4H-silicon carbide, F_{C}–V_{Si} center, 4H polytype, charge -2, spin 1/2, on the hexagonal site of Si and the quasi-cubic site of C, about C1 symmetry, nucleus: C with 3 Si at 1.83 to 1.84 Å, with the most spin by PBEsol on HSE06 geometries -> ¹³C Fermi contact term a 89.5 MHz, dipolar ¹³C hyperfine coupling constant T (A∥ = a_iso + 2T) 48.0 MHz, spin density integrated over the atom's Voronoi cell 0.543 electrons